Computed values

With RPBE//rev-vdW-DF2, we obtain for cleavage of the Al–EtCp bond in adsorbed Al(CH₃CH(CH₂)CH₃)2(EtCp) to give Al(CH₃CH(CH₂)CH₃)2* + EtCp* on NiAl(100), Al-terminated (remark: this method puts whole depositions too far uphill; a bond is so stretched that an adsorbate may be little more than its pieces; an adsorbate's ring lies on the surface, and has nearly left its metal) a reaction energy relative to isolated adsorbed species, without coadsorbate interactions of -1.29 eV. With DFT-r2SCAN, we obtain for Si diffusion along the coincidence-site-lattice interface between Cu(111) and Ru(0001) (heterointerface cell of 13:12 surface cells at 16.1°, Ru lattice strained to fit by -2.7% and -2.7%) (remark: this method missed its lab check; an idealized interface) a substitutional Si energy relative to the most stable Si site there of 0.00 eV, an E(Si_Cu + V_Cu pair) − E(most stable Si state there) of 0.68 eV and an energy penalty for Si as an interstitial or interstitialcy relative to its most stable state there of 1.40 eV. Calculations on an arsenic substitutional on gallium (As_{Ga}) in zincblende gallium phosphide in F4̄3m (charge +2, atom: P with 1 As at 2.35 Å and 3 Ga at 2.42 Å, 2.4 Å from the defect) with r2SCAN ΔSCF (remark: such values missed their lab check, which had only other elements; metastable, as the same atoms form a lower defect; one k-point can split like atoms by about 0.3 eV) yield a P 2p core-level binding energy shift from the defect-free crystal of 1.35 eV, an initial-state component of the phosphorus 2p XPS chemical shift, referenced to the defect-free host of 1.50 eV and a final-state contribution to the P 2p core-level shift relative to the perfect crystal of -0.15 eV. With DFT-HSE06, we obtain for a carbon substitutional on nitrogen complexed with a boron vacancy (C_{N}–V_{B}) in boron nitride in F4̄3m (charge 0, spin 1, about C3v symmetry, nucleus: N with 3 B at 1.53 Å, with the most spin, mean of 3 alike) a PAW-sphere p spin population of the atom of 0.407 electrons. With HSE06 ΔSCF on r2SCAN+rVV10 geometries, we obtain for a surface N atom (bonded to H and Si, and to Si of the adsorbate; accepting an H bond from N, donating an H bond to N; 0.1 Å above the adsorbate-free surface's top heavy atom) beside the adsorbed product of the step N-H* + SiH(NMe2)3 → N-Si(NMe2)3* + H2 on β-Si₃N₄(0001) termination carrying 6.0 NH₂ + 6.0 NH per nm² (surface concentration Γ = 0.67 nm⁻²) (remark: its lab check passed, but had no case like this; the product may have lower forms) a N 1s core ionization energy (relative to the vacuum level of the surface with no adsorbate, calibrated using one experimental peak) of 401.25 eV and a N 1s BE shift from the substrate signal of 0.81 eV. Calculations on Bi on Si's site next to a vacancy of Si in diamond cubic Si in Fd-3m (charge +1, spin 1, about Cs symmetry, nucleus: Si with 3 Si at 2.34 to 2.36 Å and 1 Bi at 2.74 Å, 4.5 Å from the atom with the most spin, mean of 2 alike) with PBEsol on HSE06 geometries (remark: the ground state is unsure; not a gapped ground state in this method; the isotropic part lacks core polarization) yield a ²⁹Si a_iso of -19.4 MHz and a ²⁹Si dipolar hyperfine coupling T (A∥ = a_iso + 2T) of -5.23 MHz. With DD-PBE0 on r2SCAN geometries, we obtain for an excess Ni atom in non-crystalline HfAl₂O₅ (lowest-energy site per supercell, averaged over supercells) (remark: not checked against measurements; a learned potential made the glass) a (+3/+2) charge transition level above the VBM of 1.16 eV, a (+2/+1) charge transition level above the VBM of 4.23 eV and a (+1/-1) charge transition level above the VBM of 5.20 eV. With DFT-r2SCAN, we obtain for an In atom (bonded to 6 O; 2.86 Å from the defect) at interstitial H (charge -1; as a hydroxyl; nearest metals In at 2.6 Å, In at 2.7 Å, In at 2.8 Å, In at 2.8 Å and In at 2.9 Å) in amorphous In₂O₃ (remark: such values missed their lab check, which had only other elements; a learned potential made the glass; metals trap two of the electrons, and in HSE06 such forms are almost never as stable as charge +1; includes a lasting rearrangement of the glass) a ¹¹⁵In nuclear quadrupole coupling constant (C_Q) of -101 MHz and an asymmetry parameter of the nuclear quadrupole interaction of 0.50.